Simulation summary

phenanthrene (C14H10), at 1 GPa; r2SCAN+D3(BJ); orientationally averaged effective hole mass (harmonic average): 1.818 m0